Crystal & System & Theory & Remark & Result \\
\hline
amorphous H$_{12}$Si$_{108}$ (a-Si:H, 10 at.% H) & reaction Si-Si + H2S → Si-SH + H-Si of one molecule with one Si-Si bond, at one 2.45 Å bond picked for a low product, with the attacked Si bonded to 1 H and 3 Si, and the leaving Si to 4 Si at angles of 109°, 119° and 122° to the bond, in the product & r²SCAN+rVV10 & a learned potential made the glass & separation between the attacked Si and the departing Si 3.95 angstrom; Si···S separation of the attacked centre and the guest molecule's S 2.17 angstrom; distance between the S of the molecule and the transferred H 4.72 angstrom; r(leaving Si···transferred H) 1.49 angstrom \\
amorphous Si$_{40}$O$_{70}$ cell representing SiOₓ at x = 1.75 & reaction Si-Si + H2 → Si-H + H-Si of one molecule with one Si-Si bond, post-reaction, one 2.35 Å Si–Si bond taken as typical, attacked Si bonded to 3 O and 1 Si, leaving Si to 3 O and 1 Si angled at 105°, 112°, 116° from the bond & r²SCAN+rVV10 & the glass is a bond-switching model & separation between the attacked Si and the departing Si 3.87 angstrom; d(Si–H) between the attacked atom and the attacking atom from the molecule 1.45 angstrom; distance between the attacking H of the molecule and the transferred H 4.09 angstrom; r(leaving Si···transferred H) 1.46 angstrom \\